Computed values

Within r²SCAN, monoclinic AlSr2GeAs (P21/m, No. 11) is found to have a mean nearest-neighbour distance of As of 2.366 Å.
Within r²SCAN, Al3BAsP3 (Cm) is found to have a mean nearest-neighbour distance of As of 2.222 Å and a mean nearest-neighbour distance of P of 2.106 Å.
monoclinic barium indium arsenide Ba3In2As4 (C2/m, No. 12) was studied in r²SCAN, where its mean nearest-neighbour distance of As equals 2.681 Å.